DFT results

orthorhombic Cd2HgSSe2 (Cmc2_1, No. 36)
functional: Stillinger-Weber (force field)
average volume per atom: 26.8 Å³ per atom

orthorhombic Sr3TaN3 (Cmcm, No. 63)
functional: hybrid DFT (HSE06)
average volume per atom: 20.1 Å³ per atom